a-Al2O3 (7.2 OH/nm²), reaction SiMe3Cl → SiMe3* + Cl* (SiMe3Cl = chlorotrimethylsilane), slab cell with a surface area of 1.11 nm² by r2SCAN+rVV10 (remark: one patch of a glass that a learned potential made; the slab has a lower form) → Si–O bond length of the newly formed bond in the product 1.77 Å, Cl–Al bond length of the newly formed bond in the product 2.33 Å
SiF2 on the Si-terminated (021) facet of TiSi2 in the C49 structure (axis convention a < c < b) by optB88-vdW//rev-vdW-DF2 (remark: the same calculation in rev-vdW-DF2 missed its lab check) → adsorption energy (negative values indicate binding) -1.86 eV, formation energy w.r.t. HF(g) + SiH4(g) + H2(g) -3.05 eV
a free-standing (110) film of 8 cation layers cut from monoclinic (P21/c) ZrO2, with 1 NH3 taken up on each face per 39 Å² cell by r2SCAN+rVV10 (remark: not checked against measurements; sensitive to the arrangement of H; the k-mesh can miss a band edge) → EA (bulk band edge, mean of both faces) 0.73 eV
β-Ga2O3, interstitial nitrogen atom, charge 0, spin 1/2, about C1 symmetry, nucleus: O with 3 Ga at 1.83 to 1.97 Å, 3.63 Å from the atom with the most spin by HSE06 → isotropic hyperfine interaction with the oxygen-17 nucleus -8.43 MHz, b(¹⁷O) in A∥ = a + 2b -2.02 MHz, ¹⁷O quadrupole coupling constant 4.87 MHz, quadrupolar asymmetry parameter ηQ 0.85, Voronoi spin population of the atom 0.011 electrons, site-projected net spin of s character (PAW sphere) 0.001 electrons